Simulation summary

compound; case; method; remark; energy relative to the wurtzite film [meV per formula unit]
layered hexagonal GaN doped with 33.3 cat% In, held flat; clamped to the wurtzite phase's (0001) plane at -3% biaxial strain, one quasi-random Ga32In16N48 cell; PBEsol; not checked against measurements; 588.4